compound	space group	functional	result
Mn₆AlGe	P4/mmm, tetragonal	r²SCAN	crystal density 6.39 g/cm³
Cu₉O₂(PO₄)₄(OH)₂	P-1, triclinic	r²SCAN	hull distance 0.0 meV/atom; atomisation energy per atom 4.62 eV per atom; crystal density 4.50 g/cm³
Hf₃ZrCo₄	R-3m, rhombohedral	r²SCAN	magnetization M 0.5 μB per atom
Na₂WO₂F₄	Pbcn, orthorhombic	r²SCAN	CBM effective mass 12.00 m0
SrPbMn2Cl8	I-4m2	r²SCAN+U+rVV10	principal component of the electric field gradient at the strontium site 2.20 ×10²¹ V/m²; asymmetry parameter of the electric field gradient at Sr 0.00; Sr NQCC (absolute value) 16.2 MHz; highest NQR transition frequency for Sr 2.71 MHz; principal component of the electric field gradient at the lead site 6.19 ×10²¹ V/m²; asymmetry parameter of the electric field gradient at Pb 0.00
K₂AgNbS₄	Fddd, orthorhombic	r²SCAN+rVV10	calculated smallest valence-to-conduction band separation at the same k-point 2.08 eV
HgAt2O6	P21	r²SCAN	shortest At–O bond length 1.95 Å; shortest Hg–O bond length 2.19 Å
CsPuGeSe₄	P-1, triclinic	r²SCAN+rVV10	per-atom electron population of the occupied Cs(5p) states 6.0; band center ε_5p − E_VBM of occupied Cs states -8.57 eV; per-atom electron population of the occupied Pu(6d) states 1.9; per-atom electron population of the occupied Pu(5f) states 5.3; band center ε_5f − E_VBM of occupied Pu states -0.71 eV; per-atom electron population of the occupied Ge(4s) states 1.2
KLiY₂O₄	Cmcm, orthorhombic	r²SCAN	calculated smallest valence-to-conduction band separation at the same k-point 4.20 eV
BaNbTeO₆	P-31c, trigonal	r²SCAN	O NQCC (absolute value) 4.83 MHz; highest NQR transition frequency for O 1.44 MHz
NpO2(SeO3)	P21/m	r²SCAN+rVV10 shifted to the HSE06 gap	RI (long-wavelength limit) 1.93; high-frequency dielectric constant 3.73; refractive index at 589 nm 1.97; Δn (long-wavelength limit) 0.054; birefringence at 589 nm 0.070; Abbe coefficient 31
Zr₂Ag₂In	Cmmm, orthorhombic	r²SCAN	average volume per atom 20 Å³ per atom
Zr₅CuZn₄	P4/mmm, tetragonal	r²SCAN	shear modulus of elasticity 40.3 GPa; E-modulus 108 GPa; Poisson coefficient 0.34; crystal density 7.16 g/cm³; incompressibility K 116 GPa; universal anisotropy factor AU 1.3
CaNiGe	P4/nmm, tetragonal	r²SCAN	Ni NQCC (absolute value) 1.29 MHz; highest NQR transition frequency for Ni 0.643 MHz; principal component of the electric field gradient at the germanium site 1.81 ×10²¹ V/m²; asymmetry parameter of the electric field gradient at Ge 0.00; Ge NQCC (absolute value) 8.58 MHz; highest NQR transition frequency for Ge 1.43 MHz
Sr₂RhIr₂	Immm, orthorhombic	r²SCAN	logarithmic derivative of the magnetic moment with respect to volume 2.01; incompressibility K 92.2 GPa
Sc₂Ni₃IrSn₄	P-4m2, tetragonal	r²SCAN	bare plasma frequency ωpl 4.15 eV; vF,rms 4.93 ×10⁵ m/s; resistivity–mean free path product (ρλ) 14.8 ×10⁻¹⁶ Ω m²; lowest plasma frequency ωp 4.07 eV; largest principal value of ωp 4.19 eV; resistivity–mean free path product along the best axis 14.2 ×10⁻¹⁶ Ω m²